Computed values

Task: estimate the GGA-PBE result for the zirconium hafnium oxide Zr2HfO6 [P-3m1] (at p = 10 GPa).
Answer: volume 11 Å³ per atom